| formula | symmetry | case | theory | remark | result |
|---|---|---|---|---|---|
| hexagonal Zr2N2Se | P6_3/mmc | Al incorporated on the Zr sublattice | HSE06 hybrid DFT | - | transition level above valence band (0/-1) 0.01 eV; transition level below conduction band (0/-1) 1.14 eV |
| monoclinic Na2MgSi5O12 | P2/c | Tb incorporated on the Na sublattice, Wyckoff 2f, x = 0.5, y = 0.46, z = 0.25 | HSE06 hybrid DFT | further charges may be stable; 4f levels left out | transition level above valence band (+2/0) 5.68 eV; transition level below conduction band (+2/0) 1.32 eV |
| chalcopyrite silver gallium sulfide | I-42d | antisite Ga on the S sublattice | r²SCAN with HSE06 band edges | further charges may be stable | transition level above valence band (+3/+1) 0.17 eV; transition level below conduction band (+3/+1) 2.08 eV; transition level above valence band (+1/0) 1.23 eV; transition level below conduction band (+1/0) 1.02 eV; transition level above valence band (0/-1) 1.70 eV; transition level below conduction band (0/-1) 0.55 eV |
| 2H-tungsten diselenide | - | O incorporated on the Se sublattice neighboring Cl incorporated on the Se sublattice | HSE06 hybrid DFT | - | transition level above valence band (+1/0) 1.15 eV; transition level below conduction band (+1/0) 0.29 eV |